{"formula": "BaHfAs2", "sg": "R-3m", "xc": "r²SCAN+rVV10", "shear modulus G [GPa]": 44, "Young's modulus of elasticity [GPa]": 110}
{"formula": "Co2OsAl3", "sg": "P-3m1", "xc": "r2SCAN", "shear modulus G [GPa]": 135, "Young's modulus of elasticity [GPa]": 332}
{"formula": "SrSi4O9", "sg": "P-6c2", "xc": "r2SCAN", "shear modulus G [GPa]": 78, "Young's modulus of elasticity [GPa]": 199}
{"formula": "Ba6V12O35(O2)", "sg": "P1", "xc": "r2SCAN", "shear modulus G [GPa]": 25, "Young's modulus of elasticity [GPa]": 64}
{"formula": "Ir5Ge3", "sg": "R-3m", "xc": "r2SCAN", "shear modulus G [GPa]": 76, "Young's modulus of elasticity [GPa]": 206}
{"formula": "Ba4Zn5As4O3", "sg": "I-4m2", "xc": "r²SCAN+rVV10", "shear modulus G [GPa]": 38, "Young's modulus of elasticity [GPa]": 95}
{"formula": "BaMn6O12", "sg": "C2/m", "xc": "r²SCAN+U", "shear modulus G [GPa]": 47, "Young's modulus of elasticity [GPa]": 128}
{"formula": "Ni2CuAl", "sg": "Pmma", "xc": "r2SCAN", "shear modulus G [GPa]": 93, "Young's modulus of elasticity [GPa]": 240}